DFT results

Formula & Space group & Case & Theory & Remark & Result \\
\hline
ordered Ge$_{1.5}$Si$_{1.5}$N$_{4}$ & R3, #146 & +1% uniaxial strain along [0001] & PBE & - & cell volume per atom 10.7 Å3/atom \\
WTiS$_{3}$Se & P3m1, #156 & on the lattice of WSnS3Se & r2SCAN & - & density of electronic states g(E) within roughly 0.2 eV on either side of the Fermi level 0.348 states/eV per atom \\
Pb$_{3}$SnTi$_{2}$O$_{9}$ & Pmm2, #25 & - & PBEsol & - & formation energy -2.10 eV atom⁻¹ \\
ordered Sn$_{0.125}$Ge$_{0.625}$Si$_{0.25}$ & P3m1, #156 & -1.5% uniaxial strain along [0001], other dimensions held & PBEsol & - & density of electronic states g(E) within roughly 0.2 eV on either side of the Fermi level 0.095 states/eV per atom \\
Ge3ZrSn2O9 & P-3m1 & - & PBEsol & - & computed min. direct gap 2.042 eV \\
EuFe$_{6}$Sn$_{4}$Ge$_{2}$ & P6/mmm, #191 & - & PBE+U & - & formation energy -0.11 eV atom⁻¹ \\
In$_{2}$AlN$_{3}$ & Cmc2$_{1}$, #36 & at 20 GPa & HSE06@PBE & - & computed min. direct gap 1.935 eV \\
YSbS3 & - & sheet & AM05 & - & E$_{vac}$ − E$_{CBM}$ 4.20 eV \\
Ga$_{4}$PAs$_{2}$Sb & P3m1, #156 & - & r2SCAN & without LO-TO splitting & ω$_{max}$(Γ) 360 cm^-1 \\
MoFe$_{2}$Al & I4/mmm, #139 & -4.5% biaxial strain in the (001) plane & PBE & - & strain along the (001) plane normal 7.168 % \\
ordered Si$_{0.5}$Ge$_{0.25}$Sn$_{0.25}$ & P3m1, #156 & +1% biaxial strain in the (0001) plane & GFN1-xTB (tight binding) & - & E$_{strained}$ − E$_{unstrained}$ 1.989 meV per atom; average in-plane stress (σ$_{xx}$ + σ$_{yy}$)/2 (tensile > 0) 1.220 GPa \\
TiSSe & - & 2D sheet & PET-MAD-S 1.6 (machine-learned potential) & - & mean 2D Young's modulus 64.82 N/m \\
Cd$_{6}$ZnS$_{7}$ & I$\bar{4}$m2, #119 & -3% biaxial strain in the (110) plane, other dimensions held & LDA & - & electron band mass 0.13 m_0 \\
WSSe & - & 2D sheet & HSE06@PBE & - & computed electronic band gap 2.17 eV \\
SnGe2Si & Cm & +3% uniaxial strain along [100] & PBE & - & longest Si bond length in the first coordination shell 2.652 Å; mean transverse strain ε$_{trans}$ -0.481 % \\
TaCr$_{4}$CN$_{4}$ & P3m1, #156 & on the lattice of TaNb4CN4 & revPBE & - & density of electronic states g(E) within roughly 0.2 eV on either side of the Fermi level 0.471 states/eV per atom; spin polarization ratio near the Fermi energy 26.55 %; maximum local spin moment 2.872 μB \\
TiMo$_{3}$S$_{4}$Se$_{4}$ & Pmm2, #25 & - & r²SCAN+rVV10 & - & longest Mo bond length in the first coordination shell 2.530 Å \\
CeLaOs$_{4}$ & F$\bar{4}$3m, #216 & - & PBE & doubtful & density of electronic states g(E) within roughly 0.2 eV on either side of the Fermi level 0.896 states/eV per atom \\
Zr$_{2}$CrB$_{2}$ & P4/mbm, #127 & - & PET-OMat-S (machine-learned potential) & not the ground state & Voigt–Reuss–Hill shear modulus 112.7 GPa; aggregate Young's modulus Y (VRH) 277.2 GPa; stiffness matrix element C11 278.1 GPa; stiffness matrix element C12 128.0 GPa; stiffness matrix element C13 98.81 GPa; stiffness matrix element C33 330.8 GPa \\
PbZrO$_{3}$ & I4/mcm, #140 & - & LDA & - & computed min. direct gap 2.228 eV \\
Ni$_{9}$Pt$_{2}$Co & P4/mmm, #123 & - & LDA & - & net spin moment 0.68 Bohr magnetons per atom \\
CsLiAu$_{2}$Cl$_{6}$ & I$\bar{4}$m2, #119 & at 4.5 GPa & SevenNet-0 (machine-learned potential) & - & cell volume per atom 25.6 Å3/atom \\
Zr$_{2}$CSi & R$\bar{3}$m, #166 & - & PBE & - & density of electronic states g(E) within roughly 0.2 eV on either side of the Fermi level 0.363 states/eV per atom; Fermi velocity averaged over the Fermi surface 5.537 10⁵ m/s \\
Co$_{6}$HfZr$_{2}$Si$_{6}$ & C2/m, #12 & -0.75% uniaxial strain along [100] & PBE & - & longest Si bond length in the first coordination shell 2.343 Å; mean transverse strain ε$_{trans}$ 0.213 % \\